Simulation summary

polar orthorhombic (Pca21) Hf0.5Zr0.5O2 with La on 12.5% of the cation sites, Si on 6.25% of the cation sites and compensating vacancies on 3.12% of the O sites, stress-free, one quasi-random Hf13Zr13La4Si2O62 cell by GGA-PBEsol (remark: not checked against measurements) -> B_VRH 161 GPa, isotropic aggregate shear modulus, (GV + GR)/2 61 GPa
isolated Ti⁰–I⁰ atom pair, lowest-lying state found, measured from the free-atom dissociation limit by scalar-relativistic Hartree-Fock (remark: not checked against measurements) -> pair potential V(r) at r = 0.6 Å 1083.6 eV, pair potential V(r) at r = 0.7 Å 644.1 eV, pair potential V(r) at r = 0.8 Å 411.5 eV, pair potential V(r) at r = 0.9 Å 276.1 eV, pair potential V(r) at r = 1 Å 188.5 eV, pair potential V(r) at r = 1.1 Å 126.5 eV
CH3C(CH)N(ads) on Cu(111) by rev-vdW-DF2 -> d(C_ads–Cu_surf), shortest 1.98 Å, d(N_ads–Cu_surf), shortest 1.92 Å, intramolecular C–H bond length of the adsorbed species 1.10 Å, largest C-C bond length inside the adsorbate 1.51 Å, intramolecular C–N bond length of the adsorbed species 1.36 Å
ZrTi2H4 in Fd-3m, structure optimized with r2SCAN by HSE (remark: its Fermi surface is small, so slight doping could change this greatly; this method found a gap on its coarse mesh, which may be false) -> G/A (ballistic) across (001) 0.0112 ×10¹⁵ S/m², G/A (ballistic) across (110) 0.0117 ×10¹⁵ S/m², G/A (ballistic) across (111) 0.0116 ×10¹⁵ S/m²
one Pd atom on free-standing monolayer 1T-ZrS2 with two S vacancies, one in each face and as close as they can be, at the transition state for passing through by r²SCAN+rVV10 -> perpendicular distance from the mid-plane of the sheet 0.23 Å, atoms-in-molecules (AIM) charge on Pd -0.73 e, shortest Pd–Zr distance d_min 2.52 Å, deformation energy of the sheet 0.37 eV
Σ3 (111)[1-10] symmetric tilt grain boundary in fcc Ir, extension normal to the interface at 0 K, in-plane cell vectors frozen, 12-site bicrystal, minimum width 2.7 Å, interfaces 13 Å apart, 450 eV kinetic energy cutoff, strain relative to the solute-free bicrystal length, tensile stress positive by GGA-PBEsol (remark: not fully relaxed) -> normal stress σn (ε = 12.75%) 20.9 GPa, normal stress σn (ε = 13.5%) 28.2 GPa, normal stress σn (ε = 15%) 30.0 GPa
amorphous MoO3 with 4.1 × 10¹⁴ OH/cm² (model of Mo native oxide), reaction O-H* + Hf(NMe2)4 → O-Hf(NMe2)3* + HNMe2 (Hf(NMe2)4 = tetrakis(dimethylamido)hafnium) at a full inhibitor layer of acetic acid (bound by AcOH + OH* → C2H3O2* + H2O; 4.1 per nm²), less one molecule per cell,, surface cell area 1.46 nm², p = 10 Pa by transition-state theory on optB88-vdW//r²SCAN+rVV10 (remark: not checked against measurements; a structure isn't fully relaxed; from a constrained structure, not a true saddle; its electronic state is in doubt; one patch of a glass that a learned potential made; the reference layer relaxed to a lower form; the true top may be higher; with estimated vibrations) -> activation energy of the reaction from the adsorbed state, from the local Arrhenius slope at 250 °C 0.18 eV, common logarithm of the forward reaction rate coefficient (per second, from the adsorbed state) at 250 °C 11.3, log10 kr (reverse reaction, kr in s⁻¹) at 250 °C 2.7
the reaction CH2N* → HCN* + H* on Si-terminated Mo3Si(110) by optB88-vdW//rev-vdW-DF2 (remark: the same calculation in rev-vdW-DF2 missed its lab check) -> energy barrier for the surface reaction from the adsorbed initial state 1.25 eV
bare amorphous InGaZnO4, surface In atom (bonded to 4 O, and to N of the adsorbate; 1.1 Å below the adsorbate-free surface's top heavy atom) beside intact adsorbed Zr(NMe2)4, coverage 0.86 per nm² by r²SCAN ΔSCF on r²SCAN+rVV10 geometries (remark: its lab check passed, but had no case like this; one small patch, and a learned potential made the glass; partly dissociated, with a bond stretched by over 18%) -> ΔEB(In 3d5/2) relative to the substrate line -0.21 eV, In 3d5/2 initial-state shift vs. the substrate line -0.14 eV, In 3d5/2 final-state shift vs. the substrate line -0.07 eV
wurtzite gallium(III) nitride in P63mc, Ga-site P (PGa), most stable geometry for each charge state by HSE (remark: not checked against measurements) -> ΔE^f (q = +2, EF = Ev, hydrostatic, ΔV/V0 = -1.5%) -100 meV, ΔE^f (q = +2, EF = Ev, hydrostatic, ΔV/V0 = +1.5%) 96 meV, change in defect formation energy at -2% biaxial strain in the (001) plane for charge state +2, with the Fermi level at the VBM -84 meV, change in defect formation energy at +2% biaxial strain in the (001) plane for charge state +2, with the Fermi level at the VBM 340 meV, formation energy relative to the unstrained crystal at -1% strain under [100] uniaxial stress, charge +2, Fermi energy at the valence band edge 61 meV, formation energy relative to the unstrained crystal at +1% strain under [100] uniaxial stress, charge +2, Fermi energy at the valence band edge 85 meV
abstraction reaction SiH2I2 + H → SiH2I + HI in the gas phase by transition-state theory with Eckart tunneling on ωB97M-V//ωB97X-D3(BJ) -> log10 of the per-collision reaction probability at 100 °C in the high-pressure limit -5.4, log10 of the per-collision reaction probability at 200 °C in the high-pressure limit -4.6, log10 of the per-collision reaction probability at 300 °C in the high-pressure limit -4.1, log10 of the per-collision reaction probability at 400 °C in the high-pressure limit -3.7
fluorinated β-Ga2O3(010), with 11.6 F per nm², ligand transfer F* + AlCl(CH3)2 → Cl* + AlF(CH3)2, which hands Cl to a top Ga atom (originally bonded to 3 F and 2 O; already with 2 Cl in place of as many F), 1.37 nm² cell by HSE06-D3(BJ)//r²SCAN+rVV10 (remark: not checked against measurements; other bonds change too; the ligand ends on another atom; the surface is metastable, as it has a lower form) -> net reaction energy including product desorption, relative to the separated reactants -0.60 eV, energy change on desorption of the gaseous product 1.10 eV
Al in Fm-3m, cleavage through a sheet of Ir on Al sites in the (111) plane, 3.63 Ir per nm² or 1 per 4 primitive cells of the plane, neutral cell, cut between atomic planes 2.30 Å apart by PBEsol on rescaled r²SCAN geometries (remark: not checked against measurements) -> relaxed cleavage energy (sum over both faces) 2.13 J/m2
bulk brookite (Pbca) TiO2 by PBEsol on r²SCAN+rVV10 geometries (remark: not checked against measurements; these methods wrongly put other TiO2 phases below rutile) -> relative energy E_rel (bulk P42/mnm rutile = 0) -41.9 meV per cation
amorphous Ti35Si22N43, without spin by r²SCAN (remark: not checked against measurements; a learned potential made the glass; rough, from one cell) -> bulk modulus 170 GPa
amorphous HfO2 with 6.7 OH/nm², reaction O-H* + Ru(EtCp)2 → O-Ru(EtCp)* + EtCpH (Ru(EtCp)2 = bis(ethylcyclopentadienyl)ruthenium) at a full inhibitor layer of 3-hexyne (bound by hexyne + H* → C6H11*; 2.5 per nm²), less one molecule per cell,, surface cell area 1.19 nm², p = 10 Pa by transition-state theory on ωB97M-V//r²SCAN+rVV10 (remark: not checked against measurements; from a constrained structure, not a true saddle; one patch of a glass that a learned potential made; with estimated vibrations) -> log10 γ (γ = reaction probability per collision) at 250 °C -20.4
Sc(C2H5)Br2 adsorbed on Al/Sc-terminated Al3Sc(111) by RPBE//rev-vdW-DF2 (remark: the same calculation in rev-vdW-DF2 missed its lab check) -> formation energy relative to Sc(s), HBr(g), CH4(g) and H2(g) -2.76 eV
F-covered bixbyite Y2O3(111) with 3.1 F atoms per nm², top Y atom (originally bonded to 3 O and 3 F) carrying 1 HCOO (the surface has 1 F fewer), lateral cell area of 1.94 nm² by r²SCAN+rVV10 (remark: a state may be metastable) -> Y Bader charge 2.24 e, total net charge on the ligands (Bader) -0.83 e, outward relaxation of the Y atom -0.04 Å, shortest surface bond of the Y atom 2.16 Å, number of bonds still linking the Y atom to the surface 5
O diffusion into the Si-terminated CoSi2(111) surface, 2.0 O/nm², most stable site at depth ≤ 2.58 Å → most stable site at 2.58–5.16 Å depth by r²SCAN+rVV10 on rescaled rev-vdW-DF2 geometries (remark: not checked against measurements; the thin clean slab is slightly more stable with its upper planes slid) -> zero-point-exclusive overall barrier height 0.84 eV
gas-phase dissociative electron attachment e⁻ + InMe(NEt2) → InMe + NEt2⁻ by PBE0-D3(BJ)//ωB97X-D3(BJ) (remark: not checked against measurements) -> thermodynamic threshold (T = 0 K) 0.43 eV
gas-phase abstraction Ir(acac)(CO)2 + H → Ir(CH3C(O)CHC(CH2)O)(CO)2 + H2, acac: acetylacetonate by transition-state theory with Eckart tunneling on r²SCAN-D4//ωB97X-D3(BJ) (remark: not checked against measurements) -> base-10 logarithm of the limiting high-pressure rate constant k∞ in cm³ molecule⁻¹ s⁻¹ at 100 °C -10.6, base-10 logarithm of the limiting high-pressure rate constant k∞ in cm³ molecule⁻¹ s⁻¹ at 200 °C -10.6, base-10 logarithm of the limiting high-pressure rate constant k∞ in cm³ molecule⁻¹ s⁻¹ at 300 °C -10.5, base-10 logarithm of the limiting high-pressure rate constant k∞ in cm³ molecule⁻¹ s⁻¹ at 400 °C -10.4
4H-silicon carbide, C-site Te (TeC), 1×10²⁰ cm⁻³ neutral defects on carbon k sites in 4H by HSE06 (partly with r²SCAN force constants) + T-matrix and Boltzmann transport (remark: the same calculation in r2SCAN missed its lab check; from a small supercell, whose images affect the defect strongly) -> mode-averaged phonon-defect scattering rate at ν = 2 THz 2.3 ns⁻¹, mode-averaged phonon-defect scattering rate at ν = 3 THz 35 ns⁻¹, mode-averaged phonon-defect scattering rate at ν = 4 THz 750 ns⁻¹, mode-averaged phonon-defect scattering rate at ν = 6 THz 87 ns⁻¹, mode-averaged phonon-defect scattering rate at ν = 8 THz 120 ns⁻¹, mode-averaged phonon-defect scattering rate at ν = 12 THz 140 ns⁻¹
gas-phase ion-pair formation e⁻ + SiH3Ph → SiH3⁻ + Ph⁺ + e⁻ by CCSD(T)//ωB97X-D3(BJ) (remark: not checked against measurements) -> thermodynamic threshold (T = 0 K) 11.02 eV
bare TiN(100), C atom (bonded to 2 H and 2 C) of intact adsorbed Si(nPr)Cl3, coverage 0.86 per nm² by RPBE ΔSCF on r²SCAN+rVV10 geometries (remark: not checked against measurements; at best metastable, as a reacted form is lower; a bond of the surface opens; the hole is probably overscreened in this small cell) -> core-level C 1s binding-energy shift (relative to C bonded to 2 H and 2 C in gaseous Si(nPr)Cl3, after adding the adsorbate-free surface's work function) -2.49 eV
wurtzite Al0.67Sc0.33N with La on 16.7% of the cation sites, (0001) film at +3% biaxial strain, one quasi-random Al24Sc16La8N48 cell, single domain by r²SCAN+rVV10 (remark: not checked against measurements) -> C11 195 GPa, C12 112 GPa, C13 109 GPa, C33 168 GPa, C44 86 GPa
wurtzite aluminum nitride, interstitial B (B_{i}), direction-averaged, q = +3, n_def = 1e20 cm⁻³, carrier-phonon scattering not included by HSE06 (partly with r²SCAN force constants) + T-matrix and Boltzmann transport (remark: the same calculation in r2SCAN missed its lab check on dopants that give free carriers; the defect's scattering is probably a little low; from a small supercell, whose images affect the defect strongly) -> κ_lat at room temperature with boundary scattering (L = 20 nm) 23.7 W/m·K, κ_lat at room temperature with boundary scattering (L = 100 nm) 43.4 W/m·K, κ_lat at room temperature with boundary scattering (L = 1000 nm) 73.5 W/m·K
SnBrI3 → SnBrI2 + I (gas phase) by B2GP-PLYP-D3(BJ)//ωB97X-D3(BJ) (remark: not checked against measurements) -> D_0 2.32 eV
amorphous mixed oxide of indium, gallium and zinc in the atomic proportions 2:1:1, O atom (bonded to 3 In and 1 Zn; 3.07 Å from the defect) at an O vacancy (charge +2; the missing O was bonded to 3 In and 1 Zn; nearest metals In at 2.1 Å, In at 2.4 Å, Zn at 2.5 Å, In at 2.8 Å and Zn at 3.1 Å) by LAK on r²SCAN geometries (remark: such values missed their lab check; a learned potential made the glass; includes a lasting rearrangement of the glass; the sign means little, as η is near 1) -> ¹⁷O quadrupolar coupling constant C_Q 1.18 MHz
amorphous Ga-Zn oxide (Ga:Zn = 5:1), O atom (bonded to 3 Ga; 3.41 Å from the defect) at interstitial H (charge -1; as H on metal; nearest metals Ga at 1.6 Å, Ga at 2.4 Å, Ga at 2.9 Å, Ga at 3.0 Å and Zn at 3.1 Å) by r²SCAN (remark: such values missed their lab check; a learned potential made the glass; usually not the lowest form at this charge) -> ¹⁷O quadrupolar coupling constant C_Q 6.38 MHz, electric-field-gradient (EFG) asymmetry η 0.85
magnesia in Fm-3m, struck Mg lattice atom, struck atom bonded to 6 O, 61.6 eV transferred, single event, 184 atoms per cell, 0 K, initial momentum along [0.39 -0.47 -1], 32° off the direction to a bonded atom, O lying 1.8 Å downrange at a lateral offset of 1.1 Å by r²SCAN molecular dynamics -> displacement of the primary knock-on atom from its lattice site at 3.05 fs 0.67 Å, displacement of the primary knock-on atom from its lattice site at 4.6 fs 0.99 Å, displacement of the primary knock-on atom from its lattice site at 6.75 fs 1.41 Å, displacement of the primary knock-on atom from its lattice site at 10.37 fs 2.02 Å, displacement of the primary knock-on atom from its lattice site at 15.11 fs 2.70 Å, displacement of the primary knock-on atom from its lattice site at 22.88 fs 3.26 Å
interstitial F in a stack of orthorhombic Hf0.5Zr0.5O2 between TiN(111) electrodes with 5.6 more O per nm², 2.4 Å from the outermost electrode layer at interface 1, areal density 6.3×10¹³ cm⁻² by LAK (remark: one site in one model; the oxide holds a little charge at the Fermi level; only its sign was checked against measurements) -> ΔSBH for electrons (positive = increase in effective work function) 0.15 eV
P21/c monoclinic phase of HfO2 with Y dopants on 3.12% of cation sites and Nb co-dopants on 3.12%, stress-free, Hf30YNbO64 SQS supercell, one configuration by r²SCAN+rVV10 -> Born effective charge Z* of Y (average) 3.95 e, Born effective charge Z* of Hf (average) 5.15 e, Born effective charge Z* of Nb (average) 6.12 e, Born effective charge Z* of O (average) -2.57 e